Computed values

| crystal | space group | case | theory | work function Φ [eV] |
|---|---|---|---|---|
| Cs2BaAu4 | Immm | (001) surface | r2SCAN | 1.51 |
| HfZr2Ge | P4_2/n | (100) surface | r2SCAN | 3.57 |
| TiNb2Co2NiSi3 | Pnma | (011) surface, no spin | r2SCAN | 4.42 |
| NbNi6Al | P4/mmm | (111) surface, no spin | r2SCAN | 4.65 |
| Ru4Ta3O14 | P42/mnm | (103) surface | r2SCAN | 5.58 |
| B5CN4 | Pmma | (103) surface | r2SCAN | 4.50 |
| Sm2IrB3 | P6/mmm | (30-31) surface | r2SCAN | 2.73 |
| NbV2O6 | Pmn21 | (010) surface | r2SCAN | 5.48 |